First-principles data

r²SCAN run on wurtzite GaN (space group P63mc, #186), F interstitial defect paired with a Ga vacancy defect, spin magnetic moments of 2 and 1 μB in charge states 0 and -1, respectively (remark: the same atoms are lower as another defect; the spin is unsure; such values missed their lab check) finished: emission linewidth at 0 K for electron capture by the 0 charge state = 0.32 eV, emission linewidth at 0 K for hole capture by the -1 charge state = 0.33 eV
DD-r2SCAN run on β-Si3N4 (space group P63/m), Ge on Si's site next to P on Si's site, net spin 1 μB at charge -2 and 0 μB at charge -3 (remark: it has rearranged away from the named sites; one charge is never the lowest (negative U); the pair isn't bound at some charges; such values missed their lab check) finished: emission linewidth at 0 K for hole capture by the -3 charge state = 0.66 eV
DD-r2SCAN run on alpha-Al2O3, Mo interstitial defect, spin magnetic moments of 2 and 3 μB in charge states +4 and +3, respectively (remark: the same atoms are lower as another defect; an unsure charge correction; such values missed their lab check) finished: emission linewidth at 0 K for electron capture by the +4 charge state = 0.80 eV, emission linewidth at 0 K for hole capture by the +3 charge state = 0.76 eV
HISS run on monoclinic HfO2 (space group P21/c, #14), N interstitial defect paired with a Ti-on-Hf substitution, spin magnetic moments of 1 and 0 μB in charge states 0 and -1, respectively (remark: one charge is never the lowest (negative U); such values missed their lab check) finished: emission linewidth at 0 K for electron capture by the 0 charge state = 0.59 eV
DD-r2SCAN run on monoclinic ZrO2, N interstitial defect, total magnetization (μB): 1 for q = +4, 0 for q = +3, metastable minimum for q = +3 (remark: one charge is never the lowest (negative U); such values missed their lab check) finished: emission linewidth at 0 K for electron capture by the +4 charge state = 0.76 eV
HSE run on bromellite (BeO), B-on-Be substitution, spin magnetic moments of 1 and 0 μB in charge states 0 and -1, respectively (remark: one charge is never the lowest (negative U); such values missed their lab check) finished: emission linewidth at 0 K for hole capture by the -1 charge state = 1.12 eV
HISS run on alpha-quartz SiO2 (space group P3221), Zr on Si's site next to interstitial O, net spin 1 μB at charge -1 and 0 μB at charge -2, in a metastable form at charge -1 (remark: such values missed their lab check) finished: emission linewidth at 0 K for electron capture by the -1 charge state = 0.75 eV, emission linewidth at 0 K for hole capture by the -2 charge state = 0.70 eV
HISS run on beta-Ga2O3 (space group C2/m, #12), Pd-on-Ga substitution, Ga site, CN = 6 (O), d_avg = 2.00 Å, M = 1 μB (q = 0), 2 μB (q = -1) (remark: the host also self-traps holes; such values missed their lab check) finished: emission linewidth at 0 K for hole capture by the -1 charge state = 0.58 eV
HISS run on HfSiO4 (space group I41/amd), vanadium (V, which isn't a vacancy) on Hf's site, net spin 2 μB at charge -1 and 3 μB at charge -2 (remark: such values missed their lab check) finished: emission linewidth at 0 K for electron capture by the -1 charge state = 0.66 eV, emission linewidth at 0 K for hole capture by the -2 charge state = 0.56 eV
DD-r2SCAN run on HfZrO4 (space group Pc), Y on Zr's site next to a vacancy of O, on the O site with 1 Hf + 2 Zr neighbours at a mean 2.11 Å, net spin 1 μB at charge -2 and 0 μB at charge -3 (remark: one charge is never the lowest (negative U); the pair isn't bound at some charges; the host also self-traps holes; such values missed their lab check) finished: emission linewidth at 0 K for hole capture by the -3 charge state = 0.44 eV
DD-r2SCAN run on wurtzite AlN, Ti-on-Al substitution, spin magnetic moments of 1 and 2 μB in charge states 0 and -1, respectively (remark: such values missed their lab check) finished: emission linewidth at 0 K for hole capture by the -1 charge state = 0.62 eV
HISS run on c-Si, As on a lattice site paired with As on a lattice site, spin magnetic moments of 0 and 1 μB in charge states +2 and +1, respectively (remark: the pair isn't bound at some charges; such values missed their lab check) finished: emission linewidth at 0 K for electron capture by the +2 charge state = 0.14 eV, emission linewidth at 0 K for hole capture by the +1 charge state = 0.19 eV
DD-r2SCAN run on cubic ZnSe, Pb-on-Zn substitution, spin magnetic moments of 1 and 0 μB in charge states +1 and 0, respectively (remark: such values missed their lab check) finished: emission linewidth at 0 K for electron capture by the +1 charge state = 0.21 eV, emission linewidth at 0 K for hole capture by the 0 charge state = 0.18 eV
DD-r2SCAN run on zinc-blende GaAs (space group F-43m, #216), Tc-on-Ga substitution, spin magnetic moments of 1 and 0 μB in charge states +1 and 0, respectively (remark: such values missed their lab check) finished: emission linewidth at 0 K for electron capture by the +1 charge state = 0.10 eV, emission linewidth at 0 K for hole capture by the 0 charge state = 0.09 eV
HISS run on zinc-blende BAs, Bi-on-B substitution, spin magnetic moments of 1 and 0 μB in charge states +1 and 0, respectively (remark: such values missed their lab check) finished: emission linewidth at 0 K for hole capture by the 0 charge state = 0.13 eV
HSE run on rock-salt MgO, C-on-O substitution, spin magnetic moments of 0 and 1 μB in charge states +6 and +5, respectively (remark: it has rearranged away from the named sites; one charge is never the lowest (negative U); an unsure charge correction; such values missed their lab check) finished: emission linewidth at 0 K for electron capture by the +6 charge state = 0.73 eV
HSE run on A-La2O3, Ni-on-La substitution, total magnetization (μB): 2 for q = -1, 1 for q = -2, metastable minimum for q = -2 (remark: it has rearranged away from the named sites; one vibration describes it poorly; the host also self-traps holes; such values missed their lab check) finished: emission linewidth at 0 K for hole capture by the -2 charge state = 0.39 eV
HISS run on 4H-SiC, Si vacancy defect paired with a Cl-on-C substitution, hk pair with h on the C sublattice and k on the Si sublattice, net magnetic moment 2 μB when the charge is +1 and 1 μB when it is 0 (remark: the spin is unsure; such values missed their lab check) finished: emission linewidth at 0 K for electron capture by the +1 charge state = 0.42 eV, emission linewidth at 0 K for hole capture by the 0 charge state = 0.39 eV